compound; theory; most stable charge state for E_F at midgap [e]; largest stable q (signed) [e]; lower end of the range of stable charges [e]
CH2 on Se's site in free-standing monolayer 2H-WSe2; dielectric-dependent range-separated hybrid r²SCAN; 0.00; 0.00; -1